Calculations on monoclinic CdAg2GeTe2Se2 (C2, monoclinic) (under biaxial strain of +0.75% in the (100) plane) with DFT-LDA yield an energy relative to the unstrained cell of 0.375 meV/atom and a mean in-plane stress, positive in tension of 0.277 GPa. Calculations on Pb3O4 (Pbam) (-1.5% biaxial strain in the (100) plane) with DFT (PBEsol) yield an energy relative to the unstrained cell of 3.513 meV/atom and a mean in-plane stress, positive in tension of -2.341 GPa. With LAK, we obtain for GaAlAsSb (R3m) (-3% biaxial strain in the (0001) plane, other dimensions held) an energy relative to the unstrained cell of 22.20 meV/atom and a mean in-plane stress, positive in tension of -4.830 GPa. Calculations on cubic FeAlSr6O2 (Fm-3m, cubic) (-1.5% strain along the [111] axis, no transverse cell relaxation) with r2SCAN meta-GGA (remark: doubtful: the cells may be in different spin or electronic states, so their differences needn't come from the stated change) yield an energy relative to the unstrained cell of -29.77 meV/atom. With r2SCAN+D3(BJ)-ATM, we obtain for orthorhombic MgB2C2 (Pnnm, orthorhombic) (+1.8% [010]/[001] shear strain) an energy relative to the unstrained cell of 0.640 meV/atom and a shear stress of 1.251 GPa. Calculations on hexagonal YSH (P63/mmc, hexagonal) (under biaxial strain of +1% in the (11-20) plane) with DFT (PBEsol) yield an energy relative to the unstrained cell of 1.943 meV/atom and a mean in-plane stress, positive in tension of 2.097 GPa. With GFN1-xTB (tight binding), we obtain for tetragonal SnSiGe2 (P-4m2, tetragonal) (under biaxial strain of -2.25% in the (001) plane) an energy relative to the unstrained cell of 6.507 meV/atom and a mean in-plane stress, positive in tension of -1.915 GPa. With Stillinger-Weber (force field), we obtain for rhombohedral Zn5S2SeTe2 (R3m, rhombohedral) (+1.5% strain along the [1-100] axis, no transverse cell relaxation) an energy relative to the unstrained cell of 2.756 meV/atom and a uniaxial stress, positive in tension of 2.378 GPa. Calculations on tetragonal In2ScYN4 (P4/mmm, tetragonal) (under biaxial strain of +3.6% in the (001) plane) with DFT-LDA yield an energy relative to the unstrained cell of 31.38 meV/atom and a mean in-plane stress, positive in tension of 10.18 GPa. Calculations on InAlO3 (R3m) (-3.6% biaxial strain in the (11-20) plane, other dimensions held) with SevenNet-0+D3(BJ) (machine-learned potential) yield an energy relative to the unstrained cell of 40.94 meV/atom and a mean in-plane stress, positive in tension of -17.85 GPa. With DFT-LDA, we obtain for rock-salt cadmium sulfide (under biaxial strain of -0.5% in the (110) plane) an energy relative to the unstrained cell of 0.422 meV/atom and a mean in-plane stress, positive in tension of -0.714 GPa. With r2SCAN meta-GGA, we obtain for tetragonal zinc aluminum selenide (ZnAl2Se4) (P-42m, tetragonal) (uniaxial strain ε = -0.75% along [110]) an energy relative to the unstrained cell of 0.394 meV/atom and a uniaxial stress, positive in tension of -0.706 GPa. With r2SCAN meta-GGA, we obtain for monoclinic PbSnBa2O6 (C2/m, monoclinic) (+2% strain along the [100] axis, no transverse cell relaxation) an energy relative to the unstrained cell of 4.256 meV/atom and a uniaxial stress, positive in tension of 4.462 GPa. With r2SCAN meta-GGA, we obtain for trigonal B3PAsSb (P3m1, trigonal) (uniaxial strain ε = -1.6% along [0001]) an energy relative to the unstrained cell of 3.945 meV/atom and a uniaxial stress, positive in tension of -5.429 GPa. Calculations on rhombohedral FeV3Nb2 (R-3m, rhombohedral) (under biaxial strain of +3% in the (0001) plane) with SevenNet-l3i5 (machine-learned potential) yield an energy relative to the unstrained cell of 16.64 meV/atom and a mean in-plane stress, positive in tension of 6.192 GPa. Calculations on rhombohedral GeAs2Te4 (R-3m, rhombohedral) (uniaxial strain ε = -1.2% along [1-100]) with r2SCAN+rVV10 yield an energy relative to the unstrained cell of 1.012 meV/atom and a uniaxial stress, positive in tension of -0.964 GPa. Calculations on SrMgSe2 (R-3m) (+1.5% biaxial strain in the (0001) plane) with vdW-DF3-opt1 yield an energy relative to the unstrained cell of 3.243 meV/atom and a mean in-plane stress, positive in tension of 1.417 GPa. With r2SCAN meta-GGA, we obtain for monoclinic Au2ScLuO6 (P2/m, monoclinic) (under biaxial strain of +1.5% in the (100) plane) an energy relative to the unstrained cell of 6.610 meV/atom and a mean in-plane stress, positive in tension of 5.158 GPa. With DFT (PBEsol), we obtain for trigonal AlGaP2 (P3m1, trigonal) (+3.6% [1-100]/[0001] shear strain) an energy relative to the unstrained cell of 3.175 meV/atom and a shear stress of 1.395 GPa. With DFT (PBEsol), we obtain for monoclinic InY5N6 (P2/m, monoclinic) (under biaxial strain of +0.8% in the (010) plane) an energy relative to the unstrained cell of 1.989 meV/atom and a mean in-plane stress, positive in tension of 2.805 GPa. With r2SCAN meta-GGA, we obtain for Li2TiN2 (P-3m1) (+2.4% uniaxial strain along [1-100]) an energy relative to the unstrained cell of 5.398 meV/atom and a uniaxial stress, positive in tension of 8.092 GPa. Calculations on D022 tantalum trialuminide (I4/mmm, tetragonal) (under biaxial strain of -1.5% in the (100) plane) with PET-OMat-S (machine-learned potential) yield an energy relative to the unstrained cell of 5.474 meV/atom and a mean in-plane stress, positive in tension of -3.840 GPa. Calculations on monoclinic Ba4PI4Br (C2/m, monoclinic) (under biaxial strain of -1.6% in the (100) plane) with r2SCAN meta-GGA yield an energy relative to the unstrained cell of 3.273 meV/atom and a mean in-plane stress, positive in tension of -0.740 GPa. With r2SCAN meta-GGA, we obtain for rhombohedral Ca2BaSeO6 (R-3, rhombohedral) ((0001)-plane biaxial strain: +2%, cell clamped out of plane) an energy relative to the unstrained cell of 9.071 meV/atom and a mean in-plane stress, positive in tension of 4.831 GPa. Calculations on monoclinic GaAl2B2P5 (Cm, monoclinic) (uniaxial strain ε = +1.5% along [010]) with DFT-LDA yield an energy relative to the unstrained cell of 2.018 meV/atom and a uniaxial stress, positive in tension of 2.656 GPa. Calculations on rhombohedral Sn2Pb2SeTe3 (R3m, rhombohedral) ((0001)-plane biaxial strain: +1%, cell clamped out of plane) with DFT (PBEsol) yield an energy relative to the unstrained cell of 1.990 meV/atom and a mean in-plane stress, positive in tension of 1.013 GPa. Calculations on 2H-zinc selenide (+1.8% [11-20]/[1-100] shear strain) with r2SCAN meta-GGA yield an energy relative to the unstrained cell of 0.710 meV/atom and a shear stress of 0.544 GPa. With PET-MAD-S 1.6+D3(BJ) (machine-learned potential), we obtain for trigonal Al2BP2As (P3m1, trigonal) (under biaxial strain of -0.5% in the (10-10) plane) an energy relative to the unstrained cell of 0.655 meV/atom and a mean in-plane stress, positive in tension of -1.134 GPa. Calculations on 3R-silver indium oxide (uniaxial strain ε = -3% along [11-20]) with WC yield an energy relative to the unstrained cell of 5.301 meV/atom and a uniaxial stress, positive in tension of -3.874 GPa. Calculations on orthorhombic HgCd2Mg2Te5 (Imm2, orthorhombic) ((100)-plane biaxial strain: +1.6%, cell clamped out of plane) with MACE-MPA-0 (machine-learned potential) yield an energy relative to the unstrained cell of 4.340 meV/atom and a mean in-plane stress, positive in tension of 1.178 GPa. Calculations on orthorhombic zirconium germanate (ZrGeO4) (Cmmm, orthorhombic) (under biaxial strain of -1.5% in the (010) plane) with rigid-ion Morse (force field) yield an energy relative to the unstrained cell of 12.23 meV/atom and a mean in-plane stress, positive in tension of -12.24 GPa. Calculations on rhombohedral Al3GaSbAs3 (R3m, rhombohedral) (uniaxial strain ε = -2.4% along [1-100]) with PET-OMAD-S (machine-learned potential) yield an energy relative to the unstrained cell of 3.775 meV/atom and a uniaxial stress, positive in tension of -2.067 GPa.